Task: estimate the HSE06 result for NaMg<sub>2</sub>InF<sub>8</sub> (space group Cmmm).
Answer: calculated minimum direct band gap 7.30 eV and calculated E<sub>gap</sub> with SO coupling 7.30 eV

Q: What does r²SCAN+rVV10 give for C<sub>17</sub>H<sub>12</sub>N<sub>2</sub> (space group P-1)?
A: The effective electron mass at 5° to the a direction is 2.9 m_0, the m<sub>e</sub>* at 10° from b is 7.3 m_0 and the electron effective mass at 4° from c* is 32 m_0.

Q: What does r2SCAN give for LaSc<sub>2</sub>Se<sub>4</sub> (space group Cmcm)?
A: The plasma frequency is 2.08 eV, the r.m.s. Fermi speed is 3.23 ×10⁵ m/s, the product of resistivity and mean free path is 40.9 ×10⁻¹⁶ Ω m², the lowest plasma frequency ω<sub>p</sub> is 1.40 eV, the maximum plasma energy ħω_p is 2.98 eV and the electrical resistivity times electron mean free path (ρ·λ) for transport along the best axis is 22.5 ×10⁻¹⁶ Ω m².

Q: What does r2SCAN give for Dy2Zn(SO4)2(TeO3)2 (space group P-1)?
A: The compression modulus is 53 GPa.